Computed values

amorphous oxide of In and Ga in the atomic ratio 1:2, O atom (bonded to 2 In and 1 Ga; 1.59 Å from the defect) at interstitial H (charge +1; as a hydroxyl; nearest metals Ga at 2.4 Å, Ga at 2.5 Å, In at 2.6 Å, Ga at 2.9 Å and In at 3.3 Å) by HSE06 on r2SCAN geometries (remark: such values missed their lab check; a learned potential made the glass; includes a lasting rearrangement of the glass) -> quadrupole coupling C_Q of ¹⁷O -3.89 MHz
a-In–Ga–Zn–O with cation ratio In:Ga:Zn = 2:3:1, O atom (bonded to 2 In and 1 Ga; 2.92 Å from the defect) at an O vacancy holding one H (charge -1; as H on metal; the missing O was bonded to 1 In, 2 Ga and 1 Zn; nearest metals In at 1.6 Å, Ga at 2.0 Å, Ga at 2.1 Å, Zn at 2.7 Å and Ga at 3.5 Å) by LAK on r2SCAN geometries (remark: such values missed their lab check; a learned potential made the glass; it may ionize in a larger cell; metals trap two of the electrons, and in HSE06 such forms are almost never as stable as charge +1; the sign means little, as η is near 1) -> quadrupole coupling C_Q of ¹⁷O -3.95 MHz
amorphous oxide of Ga and Zn in the atomic ratio 2:1, O atom (bonded to 1 Ga and 2 Zn; 2.99 Å from the defect) at an O vacancy holding one H (charge +1; as H on metal; the missing O was bonded to 3 Ga; nearest metals Ga at 1.8 Å, Ga at 1.9 Å, Ga at 2.8 Å, Ga at 3.5 Å and Ga at 3.7 Å) by LAK on r2SCAN geometries (remark: such values missed their lab check; a learned potential made the glass; includes a lasting rearrangement of the glass) -> quadrupole coupling C_Q of ¹⁷O -4.01 MHz
amorphous In-Zn oxide (In:Zn = 1:2), O atom (bonded to 3 In and 1 Zn; 2.89 Å from the defect) at an O vacancy (charge +2; the missing O was bonded to 3 In and 1 Zn; nearest metals In at 2.2 Å, Zn at 2.2 Å, In at 2.5 Å, In at 2.5 Å and Zn at 3.2 Å) by HSE06 on r2SCAN geometries (remark: such values missed their lab check; a learned potential made the glass; includes a lasting rearrangement of the glass) -> quadrupole coupling C_Q of ¹⁷O -3.76 MHz